Calculated properties

According to r²SCAN+rVV10, the reaction GeCl4 → GeCl3* + Cl* (with one of the surface's OH pulled off it and onto the Ge, so that the unit has no bond to the surface) on amorphous Al2O3 with 7.2 OH per nm² (1.11 nm² cell) (remark: this method missed its lab check on barriers; a lower path may exist; one patch of a glass that a learned potential made; the saddle may be that of another motion; the slab has a lower form) has a transition-state energy relative to the separated reactants of -0.07 eV.